Calculated properties

anatase TiO2 co-doped with 4 Mg and 8 Sb on Ti sites per 12 formula units, minimum-energy configuration among those examined, at zero applied stress; r²SCAN+rVV10 (remark: this method missed its lab check; these methods wrongly put other TiO2 phases below rutile); ΔE_tot w.r.t. the rutile-type phase: 403.5 meV per formula unit
anatase TiO2 with 1 B for Ti and 1 interstitial H in 16 formula units, lowest arrangement found, stress-free; DFT-PBEsol (remark: the same calculation in r2SCAN+rVV10 missed its lab check; the rutile cell can't hold a distortion that may lower it; these methods wrongly put other TiO2 phases below rutile); ΔE_tot w.r.t. the rutile-type phase: -36.9 meV per formula unit